Simulation summary

Formula & Space group & Case & Method & Remark & Result \\
\hline
monoclinic zirconia & P2$_{1}$/c, No. 14 & cobalt at the zirconium position ($\mathrm{Co_{Zr}}$), charge +1, spin 2, about C1 symmetry, nucleus: O with 1 Co at 1.73 Å and 2 Zr at 2.25 to 2.26 Å, 1.73 Å from the atom with the most spin & HSE06 & a lower, rearranged state exists; the ground state is unsure & principal component of A(¹⁷O) with the smallest absolute value 0.20 MHz; principal component of A(¹⁷O) with the second-largest magnitude -7.86 MHz; oxygen-17 hyperfine interaction tensor eigenvalue farthest from zero -28.2 MHz; core correction A$_{1c}$ to the ¹⁷O Fermi-contact hyperfine coupling 11.8 MHz \\
uncovered (100) face of copper & - & N atom (bonded to 5 Cu of the surface) of adsorbed atomic N, 0.99 nm⁻² coverage & r2SCAN ΔSCF on r2SCAN+rVV10 geometries & not checked against measurements & work-function-corrected N 1s binding energy shift vs. N with 3 bonded H neighbours in NH$_{3}$ vapour (Φ of the adsorbate-free surface added) -4.62 eV; nitrogen 1s chemical shift (initial-state part, relative to nitrogen bonded to 3 H in NH$_{3}$ vapour, after adding the work function of the surface without adsorbates) 1.51 eV; final-state (FS) term of the N 1s CLS (ref. N bound to 3 H in NH$_{3}$ gas, adsorbate-free surface WF added) -6.13 eV \\
hydroxylated m-HfO$_{2}$(-111) (2.3 terminal OH and 2.3 μ-OH per nm²) & - & band of the Hf-F stretch of F bonded to Hf and Mo (one mode per cell) at the reacting site after the step O-MoF5* + H2O → O-MoF4(OH)* + HF (earlier: MoF6 binds at O-H and loses F as HF), A$_{cell}$ = 1.3 nm² & r2SCAN+rVV10 & other bonds also changed, which the equation doesn't show; the product may have lower forms; less sure, as it couples to atoms that were held & weight of the assigned motion in the band 35 % \\
sapphire (alumina) & - & carbon–carbon defect pair ($\mathrm{C_{Al}}$–$\mathrm{C_{Al}}$), charge -2, Ci symmetry, local vibrational mode: the highest of 5, shared by the defect's C and C & r2SCAN & its lab check passed, but had no case like this & Δω$_{harm}$ (¹²C→¹³C at both defect C atoms) -71.7 cm-1 \\
α-In$_{2}$Se$_{3}$-type Ga$_{2}$SeTe$_{2}$ monolayer ordered Se-Ga-Te-Ga-Te upward & - & relaxed from polar initial positions, fourfold metal on the lower side, sixfold on the upper & r2SCAN & not checked against measurements; the polar form is unstable; another form is lower than the polar one & in-plane lattice parameter a 3.996 angstrom \\
aluminum interstitial in amorphous NbN & - & relaxed from the largest voids, site-averaged & PBEsol on r2SCAN geometries & the same calculation in r2SCAN missed its lab check; a learned potential made the glass; an estimate, as the glass settled further at some sites; the glass settled further at some sites; single hops understate the barrier to diffusion & saddle-point solution energy of the lowest-barrier hop vs. bulk Al 1.33 eV \\
amorphous In-Ga-Zn oxide (In:Ga:Zn = 3:1:1) & - & O atom (bonded to 3 In and 1 Zn; 3.55 Å from the defect) at an O vacancy (charge +2; the missing O was bonded to 4 In; nearest metals In at 2.2 Å, In at 2.4 Å, In at 2.5 Å, In at 2.8 Å and Zn at 3.3 Å) & r2SCAN & not checked against measurements; a learned potential made the glass; includes a lasting rearrangement of the glass; without the cell's charged background, about 0.2 eV higher per unit of positive charge; with the core hole its sign may differ & O 1s XPS binding energy shift (initial-state approximation) referenced to the mean of all O sites in the defect-free film 0.14 eV; initial-state O 1s core-level shift (CLS) from the same atom's binding energy in the pristine structure 0.06 eV \\
wurtzite gallium nitride & P6$_{3}$mc, No. 186 & boron–calcium defect pair ($\mathrm{B_{Ga}}$–$\mathrm{Ca_{Ga}}$), charge state 0, Cs symmetry & RPBE at r2SCAN's lattice & - & d$_{min}$(B–N) at the defect 1.453 angstrom \\
β-Ga2O3 & C2/m & S on O's site next to S on O's site, charge +1, spin 1/2, on the O site with 3 Ga at a mean 1.91 Å and the O site with 3 Ga at a mean 1.91 Å, about Ci symmetry, nucleus: Ga with 4 O at 1.83 to 1.86 Å, 4.77 Å from the atom with the most spin, mean of 2 alike & HSE06 & this charge is never the stable one; the isotropic part lacks core polarization & smallest-magnitude principal value of the ⁶⁹Ga hyperfine tensor 11.6 MHz; middle principal value of A(⁶⁹Ga) by magnitude 11.8 MHz; largest-magnitude principal value of the ⁶⁹Ga hyperfine tensor 15.3 MHz \\
phosphorus-doped oxide (PSG) with 1 P per 8 Si (Si$_{32}$P$_{4}$O$_{74}$ cell) & - & reaction P-O + H2S → P-SH + H-O of one molecule with one P-O bond, for cleavage of an individual 1.58 Å P–O bond chosen for a low-lying transition state, target P bearing 4 O, departing O shared by 1 P and 1 Si, bridging angle 143° & PBE0-D3(BJ) on r2SCAN+rVV10 geometries & the glass is a bond-switching model & computed Γ-point band gap of the cell before the molecule is introduced 7.79 eV; computed Γ-point band gap of the supercell in the pre-reaction complex 6.43 eV; computed product-state energy gap of the cell at the Gamma point 6.81 eV \\
silicon-I & - & gold–nitrogen defect pair ($\mathrm{Au_{Si}}$–$\mathrm{N_{Si}}$), spin-polarized, total moment 1 μB at charge state +1 and 2 μB at charge state 0 & r2SCAN & the spin is unsure; such energies were too low in their lab check & vertical luminescence energy for conduction-band electron capture, initial defect charge +1 0.64 eV; vertical photoionisation energy for electron release from charge state 0 0.77 eV; vertical photoionisation energy for hole release from charge state +1 0.13 eV \\
layered Ruddlesden-Popper perovskite Ba$_{4}$Ti$_{3}$O$_{10}$ & - & biaxially strained (001) film (+2%), Fmm2 phase, ideal Ruddlesden-Popper axes with a ≤ b & LDA & not checked against measurements; the cell is polar, so this may be a frozen ferroelectric's response & polarization P from ionic displacements and formal charges 20.2 μC/cm² \\
Zn at the Σ11 (113)[1-10] STGB in bcc Mo & - & 1 solute atom per 0.99 nm² & r2SCAN & only its sign was checked against measurements & Δ(2γ_int) per solute atom in the Rice-Wang model, solute at its most stable site on either fracture surface (negative = embrittling) -0.88 eV; change in ideal work of separation per area, solute in its most stable free-surface site on either side -0.14 J m⁻² \\
Si$_{3}$Ge (P-4m2) with a substitutional Sb concentration of 3.8×10²⁰/cm³ (1.04% of Si lattice sites) & - & ordered alloy, periodic neutral dopants, site beside 2 Si and 2 Ge, undoped r2SCAN lattice, site symmetry mm2, no SOC & TASK on r2SCAN geometries & not checked against measurements; another form is close in energy, and other methods may prefer it; the sampled k-points may miss some valleys & Fermi energy measured from the bottom of the conduction band 0.349 eV \\
non-crystalline InGaZnO$_{4}$ formed by cooling at 3 kelvin per picosecond & - & Ga atom (bonded to 5 O; 3.74 Å from the defect) at interstitial H (charge +1; as a hydroxyl; nearest metals In at 2.6 Å, In at 2.6 Å, In at 2.6 Å, Zn at 2.7 Å and Zn at 3.0 Å) & r2SCAN & such values missed their lab check; a learned potential made the glass & NQCC C_Q for Ga-71 -15.6 MHz; quadrupolar asymmetry 0.79 \\
diamond (carbon) & - & germanium–magnesium defect pair ($\mathrm{Ge_{C}}$–$\mathrm{Mg_{C}}$), charge +1, spin 1/2, about Cs symmetry, nucleus: C with 3 C at 1.51 to 1.53 Å and 1 Ge at 1.85 Å, 4.26 Å from the atom with the most spin & DD-PBE0 on HSE06 geometries & - & A$_{iso}$(¹³C) 19.5 MHz; anisotropic ¹³C HFC A$_{aniso}$ (A∥ = A$_{iso}$ + 2A_aniso) 11.0 MHz; local spin population from Voronoi analysis 0.086 electrons \\
the aqueous cleavage of the Si-O bond of Si(OH)F2-OSiH3 (a cluster model of SiO2) by HF & - & no further explicit waters, etchant at 1 mol/L, associative path & ωB97M-V/SMD//B3LYP-D4 & this method missed its lab check & ΔE$_{el}$(separated reactants → product complex) -34.0 kJ/mol \\
Al3 Pd2 & P-3m1, No. 164 & cleavage along the (01-12) plane, D5_13-type & r2SCAN & this method missed its lab check; the indices depend on the axes' setting, which may be turned 180° about c from the usual one; leaves out plastic flow and lattice trapping & Griffith fracture toughness K_Ic (min. over crack front orientations) 0.83 MPa m^0.5; maximum Griffith mode-I fracture toughness over crack-front directions 0.86 MPa m^0.5 \\
BN (boron nitride) & F-43m, No. 216 & nitrogen recoil atom, struck atom bonded to 4 B, 29.7 eV transferred, single event, 184 atoms per cell, 0 K, initial momentum ~3° off [110] and 33° off the direction to a bonded atom, N lying 2.5 Å downrange at a lateral offset of 0.1 Å & r2SCAN molecular dynamics & - & final N$_{vac}$(B) 0.00; final N$_{vac}$(N) 1; number of surviving interstitials, off-site atoms and antisites 2; number of atoms that replaced another atom of the same element 0.00; final distance of the primary recoil atom from its original lattice site 2.2 angstrom \\
TiO$_{2}$ glass & - & reaction Ti-O + CH3OH → Ti-OCH3 + H-O of one molecule with one Ti-O bond, one typical bond, r = 1.97 Å, θ(Ti–O–Ti) = 102°/145° to it, nearest neighbors of attacked Ti: 6 O, of leaving O: 3 Ti & r2SCAN+rVV10 & a learned potential made the glass; other bonds change too & zero-point contribution to the precursor-state energy (referenced to the gas-phase molecule and pristine glass) 0.11 eV \\
V_O–2H complex near the interface of a-HfO$_{2}$ on a-Al$_{2}$O$_{3}$ & - & at a depth of 0.1 Å in amorphous Al$_{2}$O$_{3}$ from interface 1 & r2SCAN & one site in one model; the passivant doesn't stay bonded at the defect; includes a wider rearrangement of the stack; the same calculation in HSE06 missed its lab check & (+4/+2) charge transition level above the VBM of amorphous HfO$_{2}$ 2.33 eV \\
clean (0001) surface of β-Si$_{3}$N$_{4}$ & - & O atom (bonded to C, and to Si of the surface; O-C 1.33 Å, O-surface Si 1.71 Å; one of 2 alike) of intact adsorbed dicobalt hexacarbonyl tert-butylacetylene, 0.67 nm⁻² coverage & r2SCAN+rVV10 & the surface is metastable, as it has a lower form; partly dissociated, with a bond stretched by over 18%; at best metastable, as a reacted form is lower; a bond of the surface opens & z − z(top heavy atom of the adsorbate-free surface) 1.0 angstrom \\
reaction AlH3(N(CH3)3)* → AlH3* + N(CH3)3* on Al/Ir-terminated IrAl(110) precovered with 2.9 CH2CHCH2 per nm² & - & lateral cell area: 1.02 nm² & r2SCAN+rVV10//rev-vdW-DF2 & the same calculation in rev-vdW-DF2 missed its lab check on clean surfaces' barriers; the barrier may be far too high, as the path may not begin at the reactant's lowest pose; only an estimate, as no saddle converged & apparent activation energy relative to the gas-phase reactant -2.73 eV; ΔE$_{a}$,app (covered − clean), with gas-phase reference states 0.50 eV \\
the reaction CHNH2* → NH2* + CH* on Al/Ru-terminated RuAl(110) & - & - & RPBE//rev-vdW-DF2 & - & forward activation barrier from the adsorbed reactant 0.44 eV \\
ScAl & Pm-3m & W migration by the vacancy mechanism, starting from W on Sc's site and a vacancy of Sc, whose lowest pair has W moved to Al's site & RPBE on r2SCAN geometries & not checked against measurements; activation energies built on it missed their lab check & activation energy for migration in three dimensions 1.88 eV; maximum saddle-point energy of the dopant-moving jumps, with the lowest dopant–vacancy pair as zero 1.88 eV \\
reaction Al(CH3CH(CH2)CH3)2(dmap)* → Al(CH3CH(CH2)CH3)2* + dmap* on Al-terminated NiAl(100) & - & dmap: 1-dimethylamino-2-propoxide & rev-vdW-DF2 & - & stretched Al-O bond length in the TS geometry (bond breaking) 3.36 angstrom; imaginary frequency of the transition state (magnitude, rigid slab) 41 cm-1; ΔE$_{ZPE}$‡ for the forward reaction -0.04 eV \\
*CH$_{2}$OH → *HCHO + *H over Ir(100) & - & - & optB88-vdW//rev-vdW-DF2 & the same calculation in rev-vdW-DF2 missed its lab check & forward activation barrier from the adsorbed reactant 0.58 eV \\
a-Ga-Zn-O (cation ratio Ga:Zn = 1:1) & - & Ga atom (bonded to 4 O; 3.00 Å from the defect) at an O vacancy holding two H (charge 0; as two H on metals; the missing O was bonded to 2 Ga and 1 Zn; nearest metals Ga at 1.8 Å, Ga at 2.1 Å, Zn at 2.1 Å, Ga at 3.5 Å and Zn at 3.7 Å) & HSE06 on r2SCAN geometries & such values missed their lab check; a learned potential made the glass & NQCC C_Q for Ga-71 8.9 MHz \\
reaction Rh(EtCp)(cod)* → Rh(cyclo[CCH2CH2CHCHCH2CH2CH])(EtCp)* + H* on Rh(211) precovered with 1.1 (EtCp) per nm² & - & 1.78 nm² cell, cod: 1,5-cyclooctadiene & optB88-vdW//rev-vdW-DF2 & the same calculation in rev-vdW-DF2 missed its lab check on clean surfaces' barriers; DFT didn't follow the whole path; it binds differently on the clean surface & ΔE$_{a}$,app (covered − clean), with gas-phase reference states 0.42 eV \\
a-In-Ga-O (cation ratio In:Ga = 3:1) & - & O atom (bonded to 3 Ga; 3.08 Å from the defect) at an O vacancy (charge 0; the missing O was bonded to 3 In and 1 Ga; nearest metals In at 1.7 Å, In at 2.0 Å, Ga at 2.4 Å, In at 2.7 Å and In at 3.6 Å) & HSE06 on r2SCAN geometries & such values missed their lab check; a learned potential made the glass & ¹⁷O quadrupolar coupling constant C_Q 5.12 MHz \\
amorphous In-Ga oxide (In:Ga = 2:1) & - & O atom (bonded to 3 In and 1 Ga; 3.87 Å from the defect) at an O vacancy (charge +2; the missing O was bonded to 2 In and 1 Ga; nearest metals Ga at 2.0 Å, In at 2.0 Å, In at 2.5 Å, In at 3.4 Å and In at 3.4 Å) & HSE06 on r2SCAN geometries & such values missed their lab check; a learned potential made the glass & ¹⁷O quadrupolar coupling constant C_Q -3.21 MHz \\
wet-etch step cleaving the Si-H bond of SiH$_{2}$(CH$_{3}$)-H (cluster model of H-rich SiC or SiCO) with HF$_{2}$⁻ in water & - & with 3 extra explicit water molecules and 1 M etchant, via an associative route & DLPNO-CCSD(T)/CBS//B3LYP-D4 plus ωB97M-V/SMD solvation & this method missed its lab check & Gibbs energy change ΔG for forming the prereaction complex from the separated reactants at 25 °C 30.4 kJ/mol; Gibbs energy of activation Δ‡G for TS1 measured from the isolated reactants (formation of the Si-F bond, 25 °C) 87.7 kJ/mol; ΔG(separated reactants → intermediate adduct) at 25 °C 80.8 kJ/mol; G(product complex) − G(separated reactants) at 25 °C -56.3 kJ/mol \\